nickel rhodium fluoride NiRhF6 in R-3
functional: r2SCAN+U
∂E_g/∂p: -8.3 meV/GPa
calculated slope of E_g versus the natural logarithm of volume: 0.35 eV
calculated rate of change of the minimum vertical gap with the natural logarithm of volume: 0.38 eV
d(log moment)/d(log volume): 0.00
modulus of hydrostatic compression: 42.7 GPa

barium europium zinc oxide BaEu2ZnO5 in Pnma
functional: r²SCAN
∂E_g/∂p: -1.7 meV/GPa
calculated slope of E_g versus the natural logarithm of volume: 0.21 eV
calculated rate of change of the minimum vertical gap with the natural logarithm of volume: 0.11 eV
d(log moment)/d(log volume): 0.14
modulus of hydrostatic compression: 125 GPa

Au2CuPS4 in P1
functional: r²SCAN
∂E_g/∂p: -141 meV/GPa
calculated slope of E_g versus the natural logarithm of volume: 4.13 eV
calculated rate of change of the minimum vertical gap with the natural logarithm of volume: 2.67 eV
modulus of hydrostatic compression: 29.2 GPa

SrIrF6 in C2/m
functional: r²SCAN
∂E_g/∂p: -4.8 meV/GPa
calculated slope of E_g versus the natural logarithm of volume: 0.31 eV
calculated rate of change of the minimum vertical gap with the natural logarithm of volume: 0.31 eV
d(log moment)/d(log volume): 0.04
modulus of hydrostatic compression: 65.4 GPa

tungsten manganese phosphide WMn2P12 in C2/c
functional: r²SCAN
∂E_g/∂p: 1.6 meV/GPa
calculated slope of E_g versus the natural logarithm of volume: -0.24 eV
calculated rate of change of the minimum vertical gap with the natural logarithm of volume: -0.72 eV
modulus of hydrostatic compression: 155 GPa

Li2PbTa2O7 in I4/mmm
functional: r²SCAN
∂E_g/∂p: 17.2 meV/GPa
calculated slope of E_g versus the natural logarithm of volume: -1.64 eV
calculated rate of change of the minimum vertical gap with the natural logarithm of volume: 0.31 eV
modulus of hydrostatic compression: 95.2 GPa

Ca(VO)2(PO4)2·4H2O in P1
functional: r2SCAN+U
∂E_g/∂p: 11.3 meV/GPa
calculated slope of E_g versus the natural logarithm of volume: -0.90 eV
calculated rate of change of the minimum vertical gap with the natural logarithm of volume: -0.85 eV
d(log moment)/d(log volume): 0.15
modulus of hydrostatic compression: 79.6 GPa

rubidium gold oxide Rb2AuO2 in I4/mmm
functional: r2SCAN+rVV10
∂E_g/∂p: -11.1 meV/GPa
calculated slope of E_g versus the natural logarithm of volume: 0.34 eV
calculated rate of change of the minimum vertical gap with the natural logarithm of volume: 0.03 eV
d(log moment)/d(log volume): 0.23
modulus of hydrostatic compression: 30.8 GPa